{"formula": "Sn2S3Te", "sg": "P3m1", "case": "Te-site Bi (Bi_Te), substituted fraction x = 1/4", "xc": "AM05", "density of states N(E) averaged over approximately EF ± 0.4 eV [states/eV per atom]": 0.280}
{"formula": "Ru5CuAl6", "sg": "Cmmm", "case": "neutral vacant Ru site (Va_Ru) (site 1 of 3), 24-atom simulation cell", "xc": "WC", "density of states N(E) averaged over approximately EF ± 0.4 eV [states/eV per atom]": 0.494}
{"formula": "Heusler LiAg2Sn", "sg": "Fm-3m", "xc": "PBEsol", "density of states N(E) averaged over approximately EF ± 0.4 eV [states/eV per atom]": 0.216}
{"formula": "MnNiSeTe", "sg": "P3m1", "case": "Te-site P (P_Te), P doping level: 16.7%", "xc": "PBE", "density of states N(E) averaged over approximately EF ± 0.4 eV [states/eV per atom]": 0.602, "near-EF spin polarization [%]": 14.27, "net spin magnetic moment per cell [μB]": 18.71, "largest single-site spin moment (m_max) [μB]": 3.475}
{"formula": "Mg3Cd4", "sg": "C2/m", "xc": "optB86b-vdW", "density of states N(E) averaged over approximately EF ± 0.4 eV [states/eV per atom]": 0.363}
{"formula": "FeB-type HfSi", "case": "neutral interstitial B atom (B_i), 32-atom simulation cell", "xc": "PBE", "density of states N(E) averaged over approximately EF ± 0.4 eV [states/eV per atom]": 0.325}
{"formula": "Ti2CoNiSi8", "sg": "Cmmm", "case": "neutral native Ni interstitial (Ni_i), 24-atom simulation cell", "xc": "r2SCAN", "density of states N(E) averaged over approximately EF ± 0.4 eV [states/eV per atom]": 0.322}
{"formula": "MgZnSe2", "sg": "P4/mmm", "xc": "PBE", "density of states N(E) averaged over approximately EF ± 0.4 eV [states/eV per atom]": 0.116}